Simulation summary

According to r2SCAN+rVV10, a polar tetragonal (P4mm) PbZr<sub>0.5</sub>Ti<sub>0.5</sub>O<sub>3</sub>(001) slab between the (001) faces of two short-circuited chromium electrodes (16 cation planes thick, ending in (Zr,Ti)O2 below and PbO above, ordered alloy, bcc Cr strained to fit the film, abrupt single-domain model, polarized away from the top interface, at the interface that the polarization points away from) (remark: not checked against measurements) has an areal density of O(film)–Cr(electrode) contacts of 6.3 per nm², a shortest O(film)–Cr(electrode) distance of 1.69 Å, an interatomic distance averaged over O(film)···Cr(electrode) contacts of 1.71 Å, an areal density of Pb(film)–Cr(electrode) contacts of 6.3 per nm², a shortest Pb(film)–Cr(electrode) distance of 2.66 Å and an interatomic distance averaged over Pb(film)···Cr(electrode) contacts of 2.66 Å.